Simulation summary

| crystal | symmetry | method | density [g/cm³] | cohesive energy [eV/atom] |
|---|---|---|---|---|
| LiF·2H2O | C2, No. 5 | r2SCAN+rVV10 | 1.69 | 3.74 |